Calculated properties

Q: What does r²SCAN give for Y2RhZn (P4/mmm) (-3% biaxial strain in the (001) plane)?
A: The DOS near EF (about ±0.2 eV) is 0.593 states/eV per atom.